First-principles data

Formula, Symmetry, Theory, Result
rhombohedral SnNa2GeI3Br3, "R3, no. 146", r²SCAN+rVV10, "largest squared coupling factor of the longitudinal thickness mode 44.4 %; largest d33 over all crystal orientations 65.4 pC/N; e33,max 1.07 C/m²; largest thin-film transverse piezoelectric coefficient e31,f 0.33 C/m²; g33,max 362.7 mV m/N; maximum piezoelectric energy-harvesting FOM (e31,f)²/(ε_0ε_r) 0.7 GPa"
Na3PO4, I-42m, r2SCAN, "largest squared coupling factor of the longitudinal thickness mode 7.2 %; largest d33 over all crystal orientations 10.0 pC/N; e33,max 0.57 C/m²; largest thin-film transverse piezoelectric coefficient e31,f 0.57 C/m²; g33,max 197.6 mV m/N; maximum piezoelectric energy-harvesting FOM (e31,f)²/(ε_0ε_r) 7.1 GPa"
trigonal ZnLi2SeS, "P3m1, no. 156", r2SCAN, "largest squared coupling factor of the longitudinal thickness mode 14.2 %; e33,max 0.88 C/m²; hydrostatic piezoelectric strain constant 11.4 pC/N; minimum principal piezoelectric strain coefficient for a field along the polar axis -0.7 pC/N"
Na2Sn2Br3Cl3, R3, r²SCAN+rVV10, "largest squared coupling factor of the longitudinal thickness mode 41.3 %; e33,max 1.12 C/m²; largest thin-film transverse piezoelectric coefficient e31,f 0.74 C/m²; g33,max 518.2 mV m/N; maximum piezoelectric energy-harvesting FOM (e31,f)²/(ε_0ε_r) 3.2 GPa; hydrostatic piezoelectric strain constant 76.1 pC/N"